binary-encounter-Bethe (BEB) theory on G0W0 levels//ωB97X-D3(BJ) gives gaseous SiHFBr2 (name: dibromofluorosilane) (remark: this method missed its lab check) a maximum total ionisation cross section by electron impact of 12.0 Å².
binary-encounter-Bethe (BEB) theory on Hartree-Fock orbitals with an ωB97M-V threshold gives gaseous SiH2(nBu) (name: butyldihydridosilicon) (remark: this method missed its lab check) a maximum total ionisation cross section by electron impact of 14.8 Å².
binary-encounter-Bethe (BEB) theory on G0W0 levels//ωB97X-D3(BJ) predicts that gaseous SnH2(iPr) (name: dihydrido(isopropyl)tin) (remark: this method missed its lab check) has a maximum total ionisation cross section by electron impact of 14.4 Å².
binary-encounter-Bethe (BEB) theory on G0W0 levels//ωB97X-D3(BJ) predicts that gaseous GeH2(GeH3) (name: (germyl)dihydridogermanium) (remark: this method missed its lab check) has a maximum total ionisation cross section by electron impact of 9.93 Å².
binary-encounter-Bethe (BEB) theory on G0W0 levels//ωB97X-D3(BJ) gives gaseous V(O)Et3 (name: triethyloxovanadium) (remark: not checked against measurements) a maximum total ionisation cross section by electron impact of 24.1 Å² and an energy of the electron-impact ionisation cross-section maximum of 76 eV.
binary-encounter-Bethe (BEB) theory on G0W0 levels//ωB97X-D3(BJ) gives gaseous NiCl2(AsH3) (name: (arsine)dichloronickel) (remark: not checked against measurements) a maximum total ionisation cross section by electron impact of 14.4 Å² and an energy of the electron-impact ionisation cross-section maximum of 78 eV.
binary-encounter-Bethe (BEB) theory on G0W0 levels//ωB97X-D3(BJ) gives gaseous GaBr2I (name: dibromoiodogallium) (remark: this method missed its lab check) a maximum total ionisation cross section by electron impact of 16.3 Å².
binary-encounter-Bethe (BEB) theory on Hartree-Fock orbitals with an ωB97M-V threshold predicts that gaseous ZnEt(OtBu) (name: (tert-butoxo)(ethyl)zinc) (remark: this method missed its lab check) has a maximum total ionisation cross section by electron impact of 20.2 Å².
binary-encounter-Bethe (BEB) theory on G0W0 levels//ωB97X-D3(BJ) gives gaseous CHCl3 (name: trichloromethane) (remark: this method missed its lab check) a maximum total ionisation cross section by electron impact of 12.3 Å².
binary-encounter-Bethe (BEB) theory on G0W0 levels//ωB97X-D3(BJ) predicts that gaseous RuO3 (name: ruthenium trioxide) (remark: not checked against measurements) has a maximum total ionisation cross section by electron impact of 8.84 Å² and an energy of the electron-impact ionisation cross-section maximum of 97 eV.
binary-encounter-Bethe (BEB) theory on Hartree-Fock orbitals with an ωB97M-V threshold predicts that gaseous Y(NEtMe)2(OH) (name: bis(ethylmethylamido)(hydroxo)yttrium) (remark: not checked against measurements) has a maximum total ionisation cross section by electron impact of 27.2 Å² and an energy of the electron-impact ionisation cross-section maximum of 76 eV.
binary-encounter-Bethe (BEB) theory on Hartree-Fock orbitals with an ωB97M-V threshold gives gaseous GaCl2(hfac) (name: dichloro(hexafluoroacetylacetonato)gallium) (remark: this method missed its lab check) a maximum total ionisation cross section by electron impact of 22.0 Å².
binary-encounter-Bethe (BEB) theory on G0W0 levels//ωB97X-D3(BJ) predicts that gaseous Si(iPr)Cl3 (name: trichloro(isopropyl)silane) (remark: this method missed its lab check) has a maximum total ionisation cross section by electron impact of 21.5 Å².
binary-encounter-Bethe (BEB) theory on Hartree-Fock orbitals with an ωB97M-V threshold predicts that gaseous SnCl2(OH)2 (name: dichlorodihydroxotin) (remark: this method missed its lab check) has a maximum total ionisation cross section by electron impact of 12.0 Å².
binary-encounter-Bethe (BEB) theory on G0W0 levels//ωB97X-D3(BJ) gives gaseous GeEtCl2 (name: dichloro(ethyl)germanium) (remark: this method missed its lab check) a maximum total ionisation cross section by electron impact of 16.4 Å².
binary-encounter-Bethe (BEB) theory on G0W0 levels//ωB97X-D3(BJ) predicts that gaseous B(SH)2 (name: bis(sulfanyl)boron) (remark: this method missed its lab check) has a maximum total ionisation cross section by electron impact of 10.5 Å².
binary-encounter-Bethe (BEB) theory on G0W0 levels//ωB97X-D3(BJ) predicts that gaseous TaCl4(OAc) (name: (acetato)tetrachlorotantalum) (remark: not checked against measurements) has a maximum total ionisation cross section by electron impact of 25.1 Å² and an energy of the electron-impact ionisation cross-section maximum of 76 eV.
binary-encounter-Bethe (BEB) theory on G0W0 levels//ωB97X-D3(BJ) predicts that gaseous SiMe3F (name: fluorotrimethylsilane) (remark: this method missed its lab check) has a maximum total ionisation cross section by electron impact of 13.3 Å².
binary-encounter-Bethe (BEB) theory on G0W0 levels//ωB97X-D3(BJ) predicts that gaseous Zn(OH) (name: hydroxozinc) (remark: this method missed its lab check) has a maximum total ionisation cross section by electron impact of 5.49 Å².
binary-encounter-Bethe (BEB) theory on G0W0 levels//ωB97X-D3(BJ) gives gaseous NbF5(thf) (name: pentafluoro(tetrahydrofuran)niobium) (remark: not checked against measurements) a maximum total ionisation cross section by electron impact of 21.4 Å² and an energy of the electron-impact ionisation cross-section maximum of 97 eV.
binary-encounter-Bethe (BEB) theory on Hartree-Fock orbitals with an ωB97M-V threshold predicts that gaseous Si(NEtMe)(OMe)3 (name: (ethylmethylamino)trimethoxysilane) (remark: this method missed its lab check) has a maximum total ionisation cross section by electron impact of 25.0 Å².
binary-encounter-Bethe (BEB) theory on G0W0 levels//ωB97X-D3(BJ) predicts that gaseous AlS (name: aluminium monosulfide) (remark: this method missed its lab check) has a maximum total ionisation cross section by electron impact of 8.45 Å².
binary-encounter-Bethe (BEB) theory on G0W0 levels//ωB97X-D3(BJ) gives gaseous SiCl3Br (name: bromotrichlorosilane) (remark: this method missed its lab check) a maximum total ionisation cross section by electron impact of 16.5 Å².
binary-encounter-Bethe (BEB) theory on G0W0 levels//ωB97X-D3(BJ) gives gaseous VO2 (name: vanadium dioxide) (remark: not checked against measurements) a maximum total ionisation cross section by electron impact of 7.50 Å² and an energy of the electron-impact ionisation cross-section maximum of 92 eV.
binary-encounter-Bethe (BEB) theory on G0W0 levels//ωB97X-D3(BJ) predicts that gaseous BCl3(AsH3) (name: (arsine)trichloroboron) (remark: this method missed its lab check) has a maximum total ionisation cross section by electron impact of 17.7 Å².
binary-encounter-Bethe (BEB) theory on G0W0 levels//ωB97X-D3(BJ) gives gaseous BMeF (name: fluoro(methyl)boron) (remark: this method missed its lab check) a maximum total ionisation cross section by electron impact of 6.03 Å².
binary-encounter-Bethe (BEB) theory on G0W0 levels//ωB97X-D3(BJ) gives gaseous SnH2(OH2) (name: aquadihydridotin) (remark: this method missed its lab check) a maximum total ionisation cross section by electron impact of 8.32 Å².
binary-encounter-Bethe (BEB) theory on Hartree-Fock orbitals with an ωB97M-V threshold predicts that gaseous SiMe2Et (name: ethyldimethylsilicon) (remark: this method missed its lab check) has a maximum total ionisation cross section by electron impact of 15.1 Å².
binary-encounter-Bethe (BEB) theory on G0W0 levels//ωB97X-D3(BJ) gives gaseous SiEt3 (name: triethylsilicon) (remark: this method missed its lab check) a maximum total ionisation cross section by electron impact of 22.4 Å².
binary-encounter-Bethe (BEB) theory on G0W0 levels//ωB97X-D3(BJ) gives gaseous Ta(OH)4 (name: tetrahydroxotantalum) (remark: not checked against measurements) a maximum total ionisation cross section by electron impact of 13.6 Å² and an energy of the electron-impact ionisation cross-section maximum of 86 eV.
binary-encounter-Bethe (BEB) theory on Hartree-Fock orbitals with an ωB97M-V threshold predicts that gaseous GaMe(OAc) (name: (acetato)(methyl)gallium) (remark: this method missed its lab check) has a maximum total ionisation cross section by electron impact of 12.5 Å².
binary-encounter-Bethe (BEB) theory on G0W0 levels//ωB97X-D3(BJ) gives gaseous Sn(allyl)Me3 (name: (allyl)trimethyltin) (remark: this method missed its lab check) a maximum total ionisation cross section by electron impact of 22.5 Å².